First-principles data

Q: What does r2SCAN with HSE06 band edges give for Rh on Ca's site in CaF2 (Fm-3m) (remark: less sure for a partly filled d or f shell; a charge may not be stable; the host's gap may be too narrow)?
A: The transition level above valence band (-1/-2) is 8.19 eV and the transition level below conduction band (-1/-2) is 1.26 eV.

Task: estimate the HISS result for C_N in hexagonal BN (net spin 1 μB at charge 0 and 0 μB at charge -1) (remark: this method missed its lab check).
Answer: transition level above valence band (0/-1) 2.97 eV and transition level below conduction band (0/-1) 3.29 eV